Simulation summary

formula & space group & case & functional & result \\
\hline
AlBN$_2$ & P$\bar{4}$m2 & +3% biaxial strain parallel to (110), zero out-of-plane strain & DFT-PBEsol & mean distance to the nearest neighbour 1.746 Å; shortest distance from N to its first shell of neighbours 1.670 Å; longest distance from N to its first shell of neighbours 1.880 Å \\
Ba$_3$BiO & Pm$\bar{3}$m & +1% (111) biaxial strain & DFT-HSE06 & calculated band gap 0.0 eV \\